{"compound": "ScZr2Zn6", "system": "(10-10)-oriented film, about 13 Å thick ({11-20} on the underlying hexagonal axes), with Li for the outermost Zn", "method": "r²SCAN", "electron work function [eV]": 4.00}